First-principles data

InBAl2As4 (Pm, No. 6) ([100] axis strained by -2.4%, remaining dimensions unchanged) was studied in rev-vdW-DF2 (remark: doubtful), where its electron effective mass equals 0.38 electron masses. rock-salt InAs (Fm-3m, No. 225) (+0.8% uniaxial strain parallel to [110]) was studied in GFN1-xTB (tight binding), where its energy relative to the unstrained cell equals -0.099 meV/atom and its uniaxial stress, positive in tension equals -0.102 GPa. SrPtCoAs2 (P2_1/c, No. 14) was studied in DFT (PBE), where its volume equals 18.5 Å³ per atom. TiSiGe (Pnma, No. 62) was studied in DFT (r2SCAN), where its volume equals 15.0 Å³ per atom. Within DFT (LDA), cubic SrHfO3 is found to have a volume of 13.4 Å³ per atom. SnSi2CGe2 (Cm, No. 8) (-1.2% (001) biaxial strain) was studied in DFT (PBE), where its volume equals 19.0 Å³ per atom. Within MACE-MPA-0 (machine-learned potential), BaMnPb2 (I4/mmm, No. 139) is found to have a lowest optical phonon at the zone centre (negative if imaginary) of 12.90 cm⁻¹. A two-dimensional (2D) nanosheet of SnGeHf2O6 (+1.5% in-plane biaxial strain) was studied in PBE0@PBE (remark: doubtful), where its ionization energy equals 6.93 eV.